transition-state theory on ωB97M-V//r²SCAN+rVV10 run on amorphous HfO2 with 6.7 OH/nm², GaCl3 adsorbed on a full inhibitor layer of (dimethylamino)trimethylsilane (bound by SiMe3(NMe2) + H* → SiC3H9* + C2H7N; 2.5 per nm²), 1.19 nm² cell, gas at 10 Pa (remark: not checked against measurements; one patch of a glass that a learned potential made; with estimated vibrations) finished: log10 of the equilibrium fractional coverage by the intact molecule, ignoring reactions (250 °C) = 0.0